Simulation summary

At the r2SCAN+rVV10 level, the point defect O_F in lutetium fluoride (LuF3) (No. 221) (1 of 24 replaced) shows a total spin moment per cell of 1 μ_B and a maximum local spin moment of 0.835 μ_B.

At the PBEsol level, the point defect V_Tl^{0} (9-fold site) in Tl3FeCl5 (No. 69) (periodic cell with 36 atoms) shows a total spin moment per cell of 17 μ_B and a maximum local spin moment of 3.403 μ_B.

At the PBEsol level, the point defect V_Sc^{0} (site 2 of 3) in Sc5InN6 (No. 47) (periodic cell with 48 atoms) (remark: doubtful: the moment doesn't fit the electron count, so bands are partly filled on this k-mesh) shows a total spin moment per cell of 0.616 μ_B and a maximum local spin moment of 0.088 μ_B.

According to PBEsol, the point defect Ru_Fe in MnFeCo2 (No. 123) (1 of 8 replaced) (remark: doubtful: two programs disagree under PBEsol) has a total spin moment per cell of 69.55 μ_B.